First-principles data

clean Ru(0001) vs. amorphous InGaZnO<sub>4</sub> with 6.9 OH/nm², initial uptake of tricarbonyl(trimethylenemethane)ruthenium with no inhibitor, precursor partial pressure 10 Pa by transition-state theory on rev-vdW-DF2//r²SCAN+rVV10 (no better than guessing on published processes) (remark: this method missed its lab check on sticking probabilities; first steps on ideal surfaces, not a film's selectivity; one patch of a glass that a learned potential made; the limits are for a further step that takes 1 s or no time; the slab has a lower form; this approach missed its lab check on selectivity; uptake on InGaZnO4 may be too low; uptake on Ru(0001) may be too high) → lower estimate of log10 of the relative uptake rate, Ru(0001) vs. InGaZnO<sub>4</sub>, at T = 150 °C 10.3, lower estimate of log10 of the relative uptake rate, Ru(0001) vs. InGaZnO<sub>4</sub>, at T = 250 °C 9.3, lower estimate of log10 of the relative uptake rate, Ru(0001) vs. InGaZnO<sub>4</sub>, at T = 350 °C 8.5, upper limit of the log10 uptake-rate ratio Ru(0001)/InGaZnO<sub>4</sub> at 150 °C 12.3, upper limit of the log10 uptake-rate ratio Ru(0001)/InGaZnO<sub>4</sub> at 250 °C 13.4, upper limit of the log10 uptake-rate ratio Ru(0001)/InGaZnO<sub>4</sub> at 350 °C 12.6